Simulation summary

formula; space group; theory; ΔHf [eV/atom]
Rh5Mg; P-62m, no. 189; LDA; -0.1